Calculated properties

When InGeTe (R-3m, No. 166) (temperature: 600) is calculated with a constant relaxation time in r2SCAN with spin-orbit coupling, the undoped Seebeck coefficient at 600 K is -20 uV/K.
When Ca2PdH4 (I4/mmm, No. 139) (temperature: 600, bands: hse06) is calculated with Boltzmann transport at a constant relaxation time (r2SCAN's bands fitted to HSE06's, with spin-orbit coupling), the undoped Seebeck coefficient at 600 K is -332 uV/K.
When β-As2Te3 (R-3m, No. 166) (temperature: 600) is calculated with a constant relaxation time in r2SCAN with spin-orbit coupling, the undoped Seebeck coefficient at 600 K is -2 uV/K.
When kesterite Cu2ZnSiTe4 (temperature: 600) is calculated with a constant relaxation time in r2SCAN with spin-orbit coupling, the undoped Seebeck coefficient at 600 K is -88 uV/K.